Lu4AsTe3 (Cmmm)
functional: r2SCAN
formation energy: -1.43 eV per atom

Cs3MoO8 (I-42m)
functional: PBEsol
formation energy: -1.27 eV per atom

CaLa2IrO6 (R-3)
functional: r2SCAN
formation energy: -2.77 eV per atom

Os4IrCoSi2 (P-4m2)
functional: PBEsol
formation energy: -0.02 eV per atom